At the rev-vdW-DF2//r2SCAN+rVV10 level, the removal of one surface atom as SiCl4(g) on H-terminated Si(110) (one H per top Si atom) with 9.6 H per nm² replaced by Cl (1.25 nm² slab cell) (remark: not checked against measurements; an upper bound) shows an energy required for removal at the least strongly held site found, any ligands being taken from the surface of 2.68 eV.